Relaxed structures from a DFT study of these cases:
- bis(ethylcyclopentadienyl)ruthenium adsorbed on a full inhibitor layer of butanethiol (bound by BuSH → C4H9S* + ½ H2; 5.0 per nm²) on Mo(110), with half a layer of O in threefold hollows (2×1)
- the reaction Ru(EtCp)2 → C14H17Ru* + H* (by C-H scission, on the surface's metal atoms; Ru(EtCp)2 = bis(ethylcyclopentadienyl)ruthenium) at a full inhibitor layer of butanethiol (bound by BuSH → C4H9S* + ½ H2; 5.0 per nm²) on Mo(110), with half a layer of O in threefold hollows (2×1)
- the reaction [C4H9S]* + Ru(EtCp)2 → EtCp* + [C4H9S]Ru(EtCp) (Ru(EtCp)2 = bis(ethylcyclopentadienyl)ruthenium) at a full inhibitor layer of butanethiol (bound by BuSH → C4H9S* + ½ H2; 5.0 per nm²) on Mo(110), with half a layer of O in threefold hollows (2×1)
- bis(ethylcyclopentadienyl)ruthenium adsorbed on a full inhibitor layer of butanethiol (bound by BuSH → C4H9S* + ½ H2; 5.0 per nm²), less one molecule per cell, on Mo(110), with half a layer of O in threefold hollows (2×1)
- the reaction Ru(EtCp)2 → C14H17Ru* + H* (by C-H scission, on the surface's metal atoms; Ru(EtCp)2 = bis(ethylcyclopentadienyl)ruthenium) at a full inhibitor layer of butanethiol (bound by BuSH → C4H9S* + ½ H2; 5.0 per nm²), less one molecule per cell, on Mo(110), with half a layer of O in threefold hollows (2×1)
- the reaction [C4H9S]* + Ru(EtCp)2 → EtCp* + [C4H9S]Ru(EtCp) (Ru(EtCp)2 = bis(ethylcyclopentadienyl)ruthenium) at a full inhibitor layer of butanethiol (bound by BuSH → C4H9S* + ½ H2; 5.0 per nm²), less one molecule per cell, on Mo(110), with half a layer of O in threefold hollows (2×1)

They can include metastable forms and reference structures, such as a clean host or a free molecule. Learned potentials proposed many of the starting structures, and made any amorphous part.

A slab (C46H90Mo104O13RuS8), relaxed in r2SCAN+rVV10 with the first 52 atoms held:
262
Lattice="13.7045 0 0 -5.4097 13.2607 0 0 0 32.5" pbc="T T F"
Mo 2.164 0.51 6
Mo 9.016 0.51 6
Mo -0.361 1.53 6
Mo 6.492 1.53 6
Mo 3.967 2.55 6
Mo 10.819 2.55 6
Mo 1.443 3.57 6
Mo 8.295 3.57 6
Mo -1.082 4.59 6
Mo 5.77 4.59 6
Mo 3.246 5.61 6
Mo 10.098 5.61 6
Mo 0.721 6.63 6
Mo 7.573 6.63 6
Mo -1.803 7.65 6
Mo 5.049 7.65 6
Mo 2.525 8.671 6
Mo 9.377 8.671 6
Mo 0 9.691 6
Mo 6.852 9.691 6
Mo -2.525 10.711 6
Mo 4.328 10.711 6
Mo 1.803 11.731 6
Mo 8.655 11.731 6
Mo -0.721 12.751 6
Mo 6.131 12.751 6
Mo 0 0 8.223
Mo 6.852 0 8.223
Mo 4.328 1.02 8.223
Mo 11.18 1.02 8.223
Mo 1.803 2.04 8.223
Mo 8.655 2.04 8.223
Mo -0.721 3.06 8.223
Mo 6.131 3.06 8.223
Mo 3.606 4.08 8.223
Mo 10.459 4.08 8.223
Mo 1.082 5.1 8.223
Mo 7.934 5.1 8.223
Mo -1.443 6.12 8.223
Mo 5.41 6.12 8.223
Mo 2.885 7.14 8.223
Mo 9.737 7.14 8.223
Mo 0.361 8.161 8.223
Mo 7.213 8.161 8.223
Mo -2.164 9.181 8.223
Mo 4.688 9.181 8.223
Mo 2.164 10.201 8.223
Mo 9.016 10.201 8.223
Mo -0.361 11.221 8.223
Mo 6.492 11.221 8.223
Mo -2.885 12.241 8.223
Mo 3.967 12.241 8.223
Mo 2.193 0.499 10.418
Mo -0.351 1.532 10.421
Mo 1.47 3.547 10.437
Mo 8.325 3.575 10.425
Mo 5.776 4.589 10.417
Mo 3.272 5.617 10.428
Mo 0.727 6.618 10.424
Mo 6.875 9.692 10.434
Mo 4.346 10.712 10.436
Mo 1.824 11.735 10.413
Mo 8.68 11.726 10.426
Mo -0.715 12.739 10.435
Mo 9.04 0.527 10.456
Mo 6.51 1.53 10.471
Mo 3.983 2.56 10.45
Mo 10.829 2.553 10.459
Mo -1.059 4.587 10.495
Mo 10.142 5.627 10.485
Mo 7.579 6.621 10.472
Mo -1.806 7.637 10.457
Mo 5.073 7.666 10.459
Mo 2.549 8.674 10.473
Mo 9.381 8.669 10.462
Mo 0.007 9.683 10.471
Mo -2.523 10.706 10.487
Mo 6.154 12.759 10.499
Mo 6.852 0.021 12.634
Mo 1.803 2.053 12.618
Mo 3.714 4.068 12.64
Mo 7.901 5.113 12.623
Mo 2.886 7.169 12.647
Mo 0.37 8.228 12.61
Mo 6.5 11.271 12.641
Mo 0.187 0.024 12.654
Mo 4.334 1.024 12.711
Mo 11.325 1.054 12.726
Mo 8.751 2.05 12.681
Mo -0.7 3.144 12.669
Mo 6.267 3.091 12.667
Mo 1.268 5.15 12.661
Mo 5.387 6.113 12.704
Mo 9.831 7.118 12.658
Mo -2.16 9.19 12.711
Mo 4.863 9.22 12.671
Mo 2.251 10.252 12.656
Mo -0.188 11.272 12.662
Mo -2.818 12.244 12.682
Mo 3.953 12.262 12.703
Mo 10.443 4.078 12.75
Mo 7.255 8.193 12.751
Mo 8.958 10.173 12.755
Mo -1.257 6.176 12.863
O 8.384 0.4 13.843
O 6.017 1.456 13.811
O 3.329 2.427 13.827
O 0.972 3.476 13.78
O 9.414 5.492 13.84
O 7.019 6.501 13.829
O 4.468 7.569 13.831
O 1.959 8.582 13.767
O -0.491 9.629 13.806
O -3.102 10.626 13.823
O 8.086 11.679 13.838
O 5.583 12.651 13.813
O -1.637 4.465 13.887
S 13.018 1.284 14.579
S 5.145 4.492 14.572
S -2.443 7.474 14.561
S 3.733 10.632 14.565
S -1.328 12.709 14.551
S 9.956 2.635 14.7
S 0.548 6.234 14.732
S 8.351 8.918 14.807
H 1.465 10.406 15.424
H 6.636 10.551 15.352
H 2.999 3.927 15.539
H 8.308 4.138 15.589
H 7.825 2.439 15.806
H 5.593 8.3 15.763
H 11.317 0.196 15.894
H 2.431 0.578 15.873
C 8.653 3.148 15.901
C 3.888 4.42 15.932
H -0.877 4.657 15.882
H 9.575 6.479 15.941
C 7.152 9.773 15.914
C 2.429 10.614 15.892
H -3.88 11.573 15.906
H 2.391 12.759 15.901
H 0.807 4.191 15.964
C 12.378 0.383 16.058
C 0.127 5.038 16.073
C 10.605 6.776 16.14
H 7.494 12.686 16.061
C -2.304 13.008 16.102
H 3.653 5.465 16.155
H 11.201 5.877 16.317
C 6.172 8.802 16.545
H 2.679 9.768 16.535
H -2.384 10.895 16.499
C -3.042 11.767 16.58
C 2.426 11.941 16.627
H 7.769 10.262 16.678
H 3.854 0.09 16.822
H 4.624 2.632 16.848
H 7.483 7.135 16.838
H 0.313 11.92 16.993
C 4.45 3.678 17.128
H 10.062 8.627 17.062
H 5.452 9.396 17.126
H 12.15 2.178 17.208
H 3.362 12.057 17.189
C 12.629 1.198 17.31
C 9.23 3.169 17.306
H 10.133 3.793 17.318
C -2.989 7.774 17.274
H -1.969 8.171 17.336
H -0.002 1.389 17.431
H 5.424 4.096 17.401
C 0.257 5.701 17.432
H 5.137 6.418 17.386
C 6.819 7.76 17.446
H -0.344 6.618 17.466
H 6.507 0.952 17.559
H 9.545 2.157 17.589
H 1.296 6.013 17.597
C 1.235 12.051 17.573
H 2.538 3.326 18.045
H 7.931 4.715 18.024
C -3.534 11.897 18.023
C 5.777 6.892 18.133
H -4.127 12.813 18.133
H 7.451 8.26 18.194
H -4.222 11.066 18.222
C 6.628 0.138 18.28
H 7.326 3.093 18.303
C 8.233 3.705 18.326
C 3.507 3.755 18.324
H 2.849 8.012 18.278
H 1.262 11.24 18.304
H 11.013 0.303 18.408
H -1.227 4.481 18.4
C 12.085 0.486 18.547
H 0.39 3.828 18.484
H 9.33 6.693 18.518
C -0.178 4.761 18.554
H 3.319 4.81 18.564
C 10.328 7.135 18.605
H 7.145 12.76 18.633
H 6.231 6.099 18.734
H 7.567 0.309 18.816
H 11.013 6.307 18.819
H 5.138 7.484 18.795
H 4.516 10.043 18.926
H -1.79 10.985 18.933
H 5.818 0.209 19.01
C 2.665 8.778 19.017
H -1.765 12.747 18.97
C -2.415 11.874 19.059
H 4.209 1.976 19.345
C 3.547 9.852 19.36
C 4.059 3.039 19.549
H 9.638 8.947 19.568
C 8.802 3.729 19.738
C 10.352 8.139 19.747
C 12.314 1.285 19.823
H 11.823 2.26 19.765
H 5.027 3.455 19.841
H 9.707 4.341 19.787
H 0.637 8.242 19.791
H -2.364 8.597 19.839
C 1.488 8.906 19.82
C 0.004 5.372 19.936
H -0.325 1.463 19.988
H 9.066 2.72 20.068
H 1.041 5.682 20.092
H -0.624 6.259 20.061
H -2.813 11.865 20.076
H 3.385 3.125 20.404
C 2.913 10.63 20.377
H 8.085 4.136 20.454
H 6.673 7.705 20.547
H 11.923 0.763 20.698
H -0.263 4.665 20.726
H 10.104 7.676 20.705
C 1.634 10.052 20.668
H 6.146 10.165 20.708
H 4.578 6.04 20.812
H 3.322 11.511 20.85
Ru 3.219 8.609 21.113
H 7.849 9.827 21.067
H 0.021 11.365 21.061
H -0.907 9.077 21.444
C 6.824 9.675 21.409
C 6.502 8.188 21.512
C 4.301 6.771 21.559
C 0.615 10.619 21.606
C 5.105 7.888 21.964
H 2.27 6.081 22.216
H 7.2 7.716 22.215
C -0.318 9.58 22.213
C 3.079 6.792 22.3
H 6.721 10.175 22.374
H 1.135 11.165 22.398
H 0.252 8.816 22.744
H -1.018 10.043 22.911
C 4.36 8.596 22.964
C 3.117 7.923 23.173
H 4.682 9.492 23.473
H 2.347 8.217 23.87

A slab (C32H72Mo104O13S8), relaxed in r2SCAN+rVV10 with the first 52 atoms held:
229
Lattice="13.7045 0 0 -5.4097 13.2607 0 0 0 27.5" pbc="T T F"
Mo 2.164 0.51 6
Mo 9.016 0.51 6
Mo -0.361 1.53 6
Mo 6.492 1.53 6
Mo 3.967 2.55 6
Mo 10.819 2.55 6
Mo 1.443 3.57 6
Mo 8.295 3.57 6
Mo -1.082 4.59 6
Mo 5.77 4.59 6
Mo 3.246 5.61 6
Mo 10.098 5.61 6
Mo 0.721 6.63 6
Mo 7.573 6.63 6
Mo -1.803 7.65 6
Mo 5.049 7.65 6
Mo 2.525 8.671 6
Mo 9.377 8.671 6
Mo 0 9.691 6
Mo 6.852 9.691 6
Mo -2.525 10.711 6
Mo 4.328 10.711 6
Mo 1.803 11.731 6
Mo 8.655 11.731 6
Mo -0.721 12.751 6
Mo 6.131 12.751 6
Mo 0 0 8.223
Mo 6.852 0 8.223
Mo 4.328 1.02 8.223
Mo 11.18 1.02 8.223
Mo 1.803 2.04 8.223
Mo 8.655 2.04 8.223
Mo -0.721 3.06 8.223
Mo 6.131 3.06 8.223
Mo 3.606 4.08 8.223
Mo 10.459 4.08 8.223
Mo 1.082 5.1 8.223
Mo 7.934 5.1 8.223
Mo -1.443 6.12 8.223
Mo 5.41 6.12 8.223
Mo 2.885 7.14 8.223
Mo 9.737 7.14 8.223
Mo 0.361 8.161 8.223
Mo 7.213 8.161 8.223
Mo -2.164 9.181 8.223
Mo 4.688 9.181 8.223
Mo 2.164 10.201 8.223
Mo 9.016 10.201 8.223
Mo -0.361 11.221 8.223
Mo 6.492 11.221 8.223
Mo -2.885 12.241 8.223
Mo 3.967 12.241 8.223
Mo 2.194 0.499 10.418
Mo -0.349 1.531 10.42
Mo 1.47 3.547 10.436
Mo 8.324 3.575 10.424
Mo 5.776 4.589 10.416
Mo 3.273 5.617 10.427
Mo 0.727 6.618 10.424
Mo 6.875 9.691 10.435
Mo 4.345 10.712 10.436
Mo 1.822 11.734 10.413
Mo 8.679 11.726 10.428
Mo -0.713 12.738 10.436
Mo 9.039 0.527 10.456
Mo 6.51 1.53 10.472
Mo 3.984 2.561 10.451
Mo 10.829 2.554 10.46
Mo -1.059 4.587 10.494
Mo 10.142 5.626 10.484
Mo 7.579 6.621 10.47
Mo -1.806 7.637 10.457
Mo 5.073 7.664 10.455
Mo 2.551 8.672 10.474
Mo 9.381 8.67 10.461
Mo 0.006 9.682 10.471
Mo -2.523 10.706 10.489
Mo 6.154 12.758 10.498
Mo 6.856 0.022 12.633
Mo 1.806 2.055 12.617
Mo 3.717 4.069 12.637
Mo 7.899 5.113 12.622
Mo 2.883 7.173 12.648
Mo 0.366 8.231 12.611
Mo 6.501 11.275 12.639
Mo 0.189 0.029 12.655
Mo 4.338 1.022 12.71
Mo 11.324 1.057 12.72
Mo 8.75 2.053 12.683
Mo -0.701 3.146 12.67
Mo 6.267 3.091 12.668
Mo 10.441 4.079 12.75
Mo 1.267 5.151 12.657
Mo 5.386 6.116 12.702
Mo 9.831 7.12 12.658
Mo -2.164 9.193 12.711
Mo 4.864 9.221 12.673
Mo 2.247 10.257 12.66
Mo -0.184 11.271 12.67
Mo -2.819 12.247 12.682
Mo 3.954 12.263 12.701
Mo 7.251 8.196 12.751
Mo 8.954 10.175 12.759
Mo -1.262 6.181 12.861
O 8.389 0.401 13.842
O 6.02 1.456 13.813
O 3.334 2.425 13.826
O 0.974 3.477 13.779
O 9.412 5.495 13.837
O 7.02 6.501 13.826
O 4.465 7.567 13.831
O 1.954 8.587 13.77
O -0.496 9.625 13.809
O -3.105 10.627 13.824
O 8.083 11.685 13.838
O 5.583 12.657 13.81
O -1.639 4.468 13.885
S -1.32 12.703 14.546
S 13.006 1.294 14.572
S 5.148 4.506 14.58
S -2.45 7.48 14.568
S 3.748 10.611 14.552
S 9.946 2.646 14.707
S 0.541 6.238 14.723
S 8.331 8.922 14.815
H 2.919 4.086 15.42
H 6.625 10.567 15.361
H 8.268 4.143 15.557
H 1.643 10.091 15.643
H 1.996 12.597 15.737
H 7.809 2.44 15.793
H 5.525 8.373 15.832
H 11.293 0.238 15.899
H 2.561 0.663 15.917
C 8.625 3.163 15.885
C 3.842 4.42 15.891
H -0.896 4.669 15.865
H 9.554 6.487 15.933
C 7.143 9.791 15.925
H -4.023 11.799 15.862
H 0.784 4.195 15.958
C 2.571 10.547 15.99
C 12.354 0.424 16.065
C 0.108 5.045 16.063
C 10.585 6.773 16.139
H 7.466 12.725 16.094
C -2.275 13.011 16.106
H 3.713 5.448 16.241
H 11.173 5.867 16.306
H -2.62 10.902 16.384
H 4.503 2.497 16.548
C -3.157 11.847 16.527
C 2.368 11.948 16.534
C 6.159 8.844 16.591
H 3.039 9.875 16.715
H 7.775 10.284 16.673
H 7.383 7.098 16.808
H 3.333 12.37 16.842
H -1.501 13.23 16.845
C 4.257 3.468 16.994
H 10.044 8.609 17.097
H 12.122 2.247 17.165
H 5.498 9.46 17.218
C 12.605 1.272 17.294
C 9.182 3.213 17.297
H 10.06 3.871 17.321
C -3.007 7.75 17.291
H 6.246 0.798 17.431
H -0.026 1.472 17.403
C 0.228 5.71 17.422
H -0.37 6.627 17.446
H -1.987 8.143 17.364
H 0.426 11.577 17.374
H 2.249 2.913 17.499
H 5.164 3.836 17.485
C 6.809 7.772 17.455
H 9.533 2.216 17.591
H 1.265 6.019 17.599
H 5.08 6.478 17.576
C 1.391 11.981 17.703
C 3.135 3.303 18.015
H 7.821 4.716 17.995
C -3.595 11.969 17.988
H 7.528 8.241 18.139
C 6.622 0.142 18.222
H 7.257 3.075 18.243
C 5.782 6.976 18.249
H -4.422 11.271 18.161
H -4 12.972 18.173
C 8.146 3.713 18.296
H 11.005 0.392 18.43
H 2.853 4.288 18.405
H -1.282 4.504 18.357
H 0.327 3.838 18.483
C -0.234 4.776 18.536
H 9.296 6.656 18.5
H 1.743 11.328 18.509
H 7.578 0.554 18.559
C 12.075 0.599 18.557
C 10.302 7.077 18.603
H 7.152 12.885 18.679
H 3.757 1.383 18.795
H 10.97 6.229 18.785
H -2.085 10.659 18.812
H 6.252 6.209 18.869
H 5.203 7.628 18.908
H -1.644 12.361 18.879
C -2.478 11.664 18.979
H 5.928 0.19 19.063
C 3.51 2.381 19.165
H 9.68 8.883 19.631
H 11.782 2.412 19.707
H 4.383 2.758 19.703
C 8.679 3.738 19.722
C 12.294 1.451 19.8
H 9.569 4.368 19.797
C 10.344 8.028 19.79
H -0.347 1.657 19.949
H 2.692 2.278 19.881
C -0.084 5.39 19.92
H -2.352 8.423 19.942
H -0.642 6.327 19.997
H -2.83 11.721 20.011
H 8.957 2.733 20.051
H 0.964 5.614 20.134
H 7.936 4.124 20.423
H 11.919 0.957 20.698
H -0.449 4.718 20.699
H 10.037 7.531 20.712
